Relaxed structures from a DFT study of the aqueous oxidation of the Si-Ge bond of SiH(GeH3)(OH)-GeH3 (a cluster model of SiGe) by peracetic acid with HF; 3 further explicit waters, its parts already together, multistep oxidation

They can include metastable forms and fragments. Learned potentials proposed many of the starting structures.

The reactants' complex (2 C, 1 F, 2 Ge, 19 H, 7 O and 1 Si atoms, singlet), relaxed in B3LYP-D4 in a continuum of water:
32
pbc="F F F"
O 1.07 -1.403 -1.169
Si 0.635 -2.608 -0.094
Ge 1.703 -2.317 2.03
Ge -1.745 -2.796 0.129
O 1.506 1.179 -0.387
O 1.432 1.49 1.002
C 0.221 1.234 1.554
C 0.218 1.616 3.001
O -0.717 0.782 0.933
F -1.727 3.045 -2.269
O 0.833 3.392 -1.527
O -1.907 0.79 -1.557
O -0.627 -0.847 -3.247
H 1.156 -0.479 -0.836
H 1.13 -3.864 -0.719
H 0.971 -1.283 2.905
H 1.71 -3.66 2.792
H 3.166 -1.854 1.856
H -2.438 -2.757 -1.25
H -2.089 -4.149 0.792
H -2.35 -1.68 1.001
H -1.394 0.72 -0.72
H -0.405 0.903 3.555
H 1.233 1.653 3.416
H -0.238 2.617 3.08
H -0.115 3.356 -1.797
H 0.897 4.135 -0.906
H 1.225 2.055 -0.839
H -1.447 0.195 -2.216
H -1.821 2.028 -1.96
H 0.07 -1.119 -2.604
H -0.155 -0.372 -3.948

The products' complex (2 C, 1 F, 2 Ge, 19 H, 7 O and 1 Si atoms, singlet), relaxed in B3LYP-D4 in a continuum of water:
32
pbc="F F F"
O 0.325 -2.254 0.692
Si 1.096 -1.125 1.603
Ge 3.381 -0.87 0.949
Ge -0.742 1.22 2.684
O 0.374 0.362 1.493
O -1.646 0.032 -1.756
C -2.38 0.157 -0.773
C -3.059 -0.992 -0.091
O -2.612 1.331 -0.224
F -1.028 3.083 -1.064
O 1.804 0.509 -2.508
O 0.334 -1.76 -1.96
O 0.998 1.985 -0.513
H 0.353 -2.155 -0.296
H 0.964 -1.603 3.002
H 4.005 0.383 1.601
H 4.209 -2.093 1.4
H 3.539 -0.739 -0.578
H -0.918 2.612 2.079
H -2.032 0.394 2.745
H 0.015 1.228 4.019
H -0.515 -1.253 -1.99
H -4.105 -0.74 0.134
H -2.548 -1.171 0.869
H -3.001 -1.897 -0.707
H 1.468 0.861 -3.346
H 1.351 -0.361 -2.393
H 0.783 1.356 0.237
H 0.242 -2.489 -2.592
H -2.015 2.056 -0.629
H 0.055 2.512 -0.788
H 1.305 1.42 -1.298

The products' complex (2 C, 1 F, 2 Ge, 19 H, 7 O and 1 Si atoms, singlet), relaxed in B3LYP-D4 in a continuum of water:
32
pbc="F F F"
O -0.725 -1.637 -0.625
Si -1.78 -0.843 0.384
Ge -3.254 0.43 -0.996
Ge -0.837 -0.016 3.286
O -0.939 0.107 1.445
O -0.146 1.42 -1.853
C 0.765 0.835 -2.431
C 1.812 1.518 -3.26
O 0.916 -0.479 -2.358
F 0.737 -3.491 0.592
O 2.403 -2.163 1.665
O 1.845 0.276 0.802
O -0.464 2.835 0.593
H 0.245 -0.882 -1.728
H -2.499 -1.868 1.187
H -3.006 0.137 -2.488
H -4.713 0.034 -0.675
H -3.114 1.943 -0.754
H -2.216 0.398 3.813
H 0.278 0.969 3.643
H -0.493 -1.479 3.591
H -0.192 -2.37 -0.227
H 1.535 2.562 -3.446
H 2.767 1.486 -2.709
H 1.96 0.981 -4.208
H 1.489 -2.929 1.061
H 3.295 -2.408 1.37
H 2.257 -1.217 1.36
H 2.185 0.994 1.357
H 0.873 0.304 0.925
H -0.282 2.565 -0.326
H -0.704 1.986 1.012

An intermediate (2 C, 1 F, 2 Ge, 19 H, 7 O and 1 Si atoms, singlet), relaxed in B3LYP-D4 in a continuum of water:
32
pbc="F F F"
O 1.365 0.934 1.291
Si 1.426 1.278 -0.403
Ge -0.124 2.901 -1.259
Ge 2.747 0.052 -2.022
O 0.245 -0.165 -0.646
O -0.976 -0.044 0.152
C -2.089 -0.441 -0.478
C -1.998 -0.937 -1.881
O -3.119 -0.37 0.184
F 0.328 -2.834 2.263
O -0.016 -0.382 2.964
O -2.519 0.129 2.86
O 0.908 -2.646 -0.022
H 1.957 1.506 1.803
H 2.567 2.289 -0.187
H 0.574 3.788 -2.324
H -0.595 3.882 -0.153
H -1.41 2.349 -1.923
H 2.068 -1.029 -2.899
H 3.379 1.081 -2.995
H 3.941 -0.65 -1.321
H 0.092 -1.353 2.736
H -3.002 -1.196 -2.236
H -1.34 -1.818 -1.919
H -1.547 -0.166 -2.52
H 0.611 -2.767 1.224
H -2.805 0.015 1.922
H 0.502 0.156 2.246
H -1.021 -0.15 2.909
H -2.716 1.052 3.082
H 1.865 -2.76 -0.151
H 0.703 -1.702 -0.297

An intermediate (2 C, 1 F, 2 Ge, 19 H, 7 O and 1 Si atoms, singlet), relaxed in B3LYP-D4 in a continuum of water:
32
pbc="F F F"
O -0.869 -2.999 0.039
Si 0.097 -1.059 -1.051
Ge 2.025 -1.561 0.278
Ge -1.877 -0.089 -0.117
O 0.889 0.297 -1.862
O -0.017 0.892 -2.824
C -0.133 2.223 -2.659
C -1.077 2.805 -3.665
O 0.451 2.845 -1.792
F 0.173 1.695 2.274
O -0.543 -3.034 2.716
O 1.755 2.054 0.485
O -0.352 -0.529 3.803
H -0.463 -3.814 -0.293
H -0.162 -1.969 -2.19
H 1.829 -1.09 1.729
H 2.268 -3.084 0.292
H 3.285 -0.875 -0.29
H -2.041 -0.453 1.369
H -1.868 1.449 -0.243
H -3.12 -0.616 -0.868
H 0.832 1.842 1.508
H -1.973 3.149 -3.124
H -0.599 3.68 -4.129
H -1.367 2.075 -4.43
H 0.29 -3.483 2.924
H -0.747 -3.027 1.027
H 1.302 2.218 -0.38
H 2.263 2.86 0.668
H 0.307 -0.499 4.513
H -0.12 0.218 3.212
H -0.438 -2.12 3.083
